harmonic transition-state theory on RPBE//rev-vdW-DF2 run on breakdown of Ir(C2H4)2 already adsorbed on iridium (100) into Ir(C2H4)* and C2H4* (remark: a bond is so stretched that an adsorbate may be little more than its pieces) finished: base-10 logarithm of the forward reaction rate constant in s⁻¹ at 200 °C = 10.6, base-10 logarithm of the forward reaction rate constant in s⁻¹ at 300 °C = 11.0, base-10 logarithm of the forward reaction rate constant in s⁻¹ at 400 °C = 11.2
r2SCAN with semicore states run on amorphous InZnO_x (In/Zn = 5/1), In atom (bonded to 6 O at 2.12 to 2.27 Å), melt-quench model no. 3, without defects (remark: such values missed their lab check, which had only other elements; a learned potential made the glass) finished: C_Q (e²qQ/h) of ¹¹⁵In = 210 MHz
r2SCAN run on amorphous InZnO_x (In/Zn = 2/1), O atom (bonded to 3 In and 1 Zn; 3.31 Å from the defect) at an O vacancy with one H 2.5 Å away (charge -1; as H on metal; the missing O was bonded to 4 In; the metals nearest to the vacant site are In at 1.6 Å, In at 1.9 Å, In at 2.4 Å, In at 2.6 Å and Zn at 3.6 Å) (remark: such values missed their lab check; a learned potential made the glass; it may ionize in a larger cell; metals trap two of the electrons, and in HSE06 such forms are almost never as stable as charge +1) finished: C_Q (e²qQ/h) of ¹⁷O = 1.83 MHz, electric field gradient asymmetry parameter = 0.75
r2SCAN run on diffusion of the Mo vacancy along the coincidence interface of tetragonal MoSi2(110) with N-terminated TiN(111), lattices matched 4:9 by surface cells, in-plane rotation 0.1°, TiN lattice strained to fit by 0.9% and 0.6% (remark: this method missed its lab check; an idealized interface; not relaxed in its magnetic state) finished: migration barrier along [-111] = 1.70 eV, in-plane hopping barrier perpendicular to [-111] = 1.70 eV, migration barrier along the easiest direction, referenced to bulk = -4.20 eV, migration barrier in the easiest direction minus the bulk's, plus the segregation energy = -7.22 eV